Simulation summary

LC-ωPBE-D3(BJ)/SMD//B3LYP-D4 run on Si(OH)3-NHSiH3 + 2 HF reaction in water (Si–N cleavage, silicon nitride cluster model), 3 additional explicit water molecules, 1 M preassociated etchant, associative pathway (remark: this method missed its lab check; ωB97M-V's Si-N barriers are far below those from measured etch rates) finished: Gibbs energy barrier at 25 °C (largest rise from the reactants or any minimum reached first) = 38.4 kJ/mol, log10 of the Eyring rate per bond in s⁻¹ (25 °C, 1 mol/L of preassociated etchant) = 6.1
scalar-relativistic r²SCAN run on neutral H atom interacting with a neutral Sc atom in vacuum, energy: CM frame, scattering: classical, potential: repulsive part, state: lowest found (remark: not checked against measurements) finished: momentum-transfer cross section (at 100 eV) = 0.811 Å², momentum-transfer cross section (at 300 eV) = 0.354 Å², momentum-transfer cross section (at 1000 eV) = 0.106 Å², momentum-transfer cross section (at 3000 eV) = 0.0281 Å²
DD-r²SCAN run on α-quartz SiO2, Hf–H defect pair (Hf_Si–H_i), total magnetic moment 1 μB for q = 0 and 0 μB for q = -1, metastable configuration at q = 0 (remark: one charge is never the lowest (negative U)) finished: mass-weighted displacement ΔQ between the charge states (0/-1) = 5.06 amu^½ Å, largest displacement of an atom between the charge states (0/-1) = 0.97 Å
DFT-r2SCAN run on cubic Rh (#225), (111) cleavage with Al replacing Rh atoms at the fracture plane, 4.0 Al atoms/nm² (1 per 4 primitive surface cells), charge-neutral supercell, cleaved between atomic layers 2.19 Å apart (remark: this method missed its lab check) finished: change in the relaxed work of separation per Al atom (its segregation energy from the crystal to the new surface, negative if it embrittles) = -0.08 eV, relative change in the relaxed work of separation (from the pure crystal's) = -1.1 %